According to PET-OMat-S (machine-learned potential), WMoN2 [P-3m1] has a Voigt–Reuss–Hill shear modulus of 221.6 GPa, a modulus of elasticity (Hill average) of 548.9 GPa, an elastic stiffness constant C11 of 567.6 GPa, an elastic stiffness constant C12 of 224.9 GPa, an elastic stiffness constant C13 of 211.8 GPa and an elastic stiffness constant C33 of 733.1 GPa.

According to PET-OMAD-S (machine-learned potential), ZrNbCN [P4/mmm] has a Voigt–Reuss–Hill shear modulus of 149.7 GPa, a modulus of elasticity (Hill average) of 376.2 GPa, an elastic stiffness constant C11 of 430.8 GPa, an elastic stiffness constant C12 of 210.9 GPa, an elastic stiffness constant C13 of 106.5 GPa and an elastic stiffness constant C33 of 608.8 GPa.

According to Stillinger-Weber (force field), Cd₃SeTe₂ [P3m1] has a Voigt–Reuss–Hill shear modulus of 22.73 GPa, a modulus of elasticity (Hill average) of 58.55 GPa, an elastic stiffness constant C11 of 78.49 GPa, an elastic stiffness constant C12 of 31.13 GPa, an elastic stiffness constant C13 of 28.19 GPa and an elastic stiffness constant C33 of 81.84 GPa.

According to SevenNet-l3i5 (machine-learned potential), Cu₃KO₂ [R-3m] has a Voigt–Reuss–Hill shear modulus of 5.19 GPa, a modulus of elasticity (Hill average) of 15.03 GPa, an elastic stiffness constant C11 of 72.75 GPa, an elastic stiffness constant C12 of 65.83 GPa, an elastic stiffness constant C13 of 34.32 GPa and an elastic stiffness constant C33 of 53.54 GPa.

According to SevenNet-0 (machine-learned potential), Ni₃Co₅Fe₂ [P3m1] has a Voigt–Reuss–Hill shear modulus of 66.52 GPa, a modulus of elasticity (Hill average) of 176.9 GPa, an elastic stiffness constant C11 of 273.4 GPa, an elastic stiffness constant C12 of 119.4 GPa, an elastic stiffness constant C13 of 94.20 GPa and an elastic stiffness constant C33 of 414.8 GPa.

At the MACE-MPA-0 (machine-learned potential) level, half-Heusler NiHfSi shows a Voigt–Reuss–Hill shear modulus of 76.36 GPa, a modulus of elasticity (Hill average) of 198.1 GPa, an elastic stiffness constant C11 of 255.1 GPa, an elastic stiffness constant C12 of 116.3 GPa, an elastic stiffness constant C44 of 81.36 GPa and a ν_VRH of 0.297.

At the SevenNet-l3i5 (machine-learned potential) level, CdHgPtGd [F-43m] shows a Voigt–Reuss–Hill shear modulus of 9.79 GPa, a modulus of elasticity (Hill average) of 28.15 GPa, an elastic stiffness constant C11 of 83.81 GPa, an elastic stiffness constant C12 of 71.06 GPa and an elastic stiffness constant C44 of 13.05 GPa.

According to MACE-MPA-0+D3(BJ) (machine-learned potential), Sn₂ZnMgO₆ [Cm] has a Voigt–Reuss–Hill shear modulus of 23.71 GPa, a modulus of elasticity (Hill average) of 65.77 GPa, a ν_VRH of 0.387, a longitudinal wave speed cL in a polycrystal of 4.712 km s⁻¹, a shear sound speed (polycrystalline) of 2.021 km s⁻¹ and a Debye temperature ΘD from the average sound velocity of 296.1 K.